1. arsenic oxytrifluoride in P1, triclinic: DFT-r2SCAN (remark: signs depend on the cell's orientation) second-order nonlinear coefficient d<sub>11</sub> 2.88 pm/V, second-order nonlinear coefficient d<sub>16</sub> -0.57 pm/V, second-order nonlinear coefficient d<sub>13</sub> -0.48 pm/V, second-order nonlinear coefficient d<sub>22</sub> -0.38 pm/V, second-order nonlinear coefficient d<sub>31</sub> 0.25 pm/V, second-order nonlinear coefficient d<sub>33</sub> 0.19 pm/V
2. ZnBeSi<sub>2</sub>N<sub>4</sub> in I-4, tetragonal, 300 K: DFT-r2SCAN median mean free path of heat-carrying phonons 230 nm, median phonon group velocity (heat-carrying modes) 5.0 km s⁻¹, median relaxation time of heat-carrying phonons 40 ps
3. r-BN in R3m, at 300 K: r²SCAN+rVV10 upper cut-off frequency enclosing 50% of the integrated spectral thermal conductivity κ(ω) 347 cm^-1, upper cut-off frequency enclosing 90% of the integrated spectral thermal conductivity κ(ω) 726 cm^-1
4. CuGaSeS in Cc, monoclinic: DFT-r2SCAN ΔE<sub>f</sub> -0.64 eV per atom
5. Cs2PdH4 in P42/mnm: r²SCAN+rVV10 and r²SCAN Froehlich coupling parameter of the electron polaron 5.59, average LO phonon energy 21 meV
6. Mg<sub>2</sub>Nb<sub>2</sub>O<sub>7</sub> in P-1, triclinic: DFT-r2SCAN distance to the convex hull 45 meV/atom, cohesion energy 6.24 eV per atom, calculated density 4.12 g/cm3
7. Ba2CuGe2O7 in P-421m: DFT-r2SCAN average frequency weighted by the Ba partial VDOS 96 cm^-1, average frequency weighted by the Cu partial VDOS 175 cm^-1, average frequency weighted by the Ge partial VDOS 292 cm^-1, average frequency weighted by the O partial VDOS 420 cm^-1
8. EuIBr in Pnma, at 600 K: r²SCAN+rVV10 upper cut-off frequency enclosing 50% of the integrated spectral thermal conductivity κ(ω) 35 cm^-1, upper cut-off frequency enclosing 90% of the integrated spectral thermal conductivity κ(ω) 73 cm^-1
9. r-boron monosulfide in R-3m, rhombohedral: r²SCAN+rVV10 distance to the convex hull 0.0 meV/atom, cohesion energy 5.18 eV per atom, calculated density 2.59 g/cm3
10. LaCuTeS in P2<sub>1</sub>/c, monoclinic, 600 K: DFT-r2SCAN cubic anharmonicity of the forces at classical thermal amplitudes as a percentage of the harmonic term 29, percent 4-phonon contribution to τ⁻¹ of heat-carrying phonons 15, 100 × κ<sub>C</sub>/(κ<sub>P</sub> + κ<sub>C</sub>) 20
11. molybdenum sulfide selenide in P-3m1, trigonal: r²SCAN + spin-orbit coupling (remark: The undoped crystal's own electrons and holes change the coefficient by 10 μV/K or more up to 10¹⁹ per cm³ at 900 K, and the second set's often at heavier doping and lower temperature too. Those values hang on the gap, and on giving electrons and holes the same relaxation time. r2SCAN usually makes a gap too narrow. HSE06 gives these bands a gap of 1.26 eV) undoped thermopower S at 600 K with relaxation time inversely proportional to the DOS 378 uV/K, undoped thermopower S at 900 K with relaxation time inversely proportional to the DOS 345 uV/K
12. clinopyroxene magnesium metagermanate: DFT-r2SCAN mean linear expansion coefficient α at 1000 K 10.4 ppm/K, mean linear expansion coefficient α at 1300 K 10.6 ppm/K
13. Ba<sub>3</sub>CoO<sub>5</sub> in I4/mcm, tetragonal: r²SCAN+U net magnetization 0.00 Bohr magnetons per atom
14. Cu<sub>2</sub>BeSiS<sub>4</sub> in I-42m, tetragonal, n-type conduction: r²SCAN + spin-orbit coupling largest ratio of power factor to scattering time at room temperature 23 ×10¹⁰ W/(m K² s), largest ratio of power factor to scattering time at 600 K 74 ×10¹⁰ W/(m K² s), largest ratio of power factor to scattering time at 900 K 120 ×10¹⁰ W/(m K² s)
15. Lu3TaO7 in C2221: DFT-r2SCAN static ε<sub>r</sub> 22.1
16. DyPt4In4 in P63/mmc: DFT-r2SCAN ħω_ph at 50% of cumulative ρ(77 K) 9.3 meV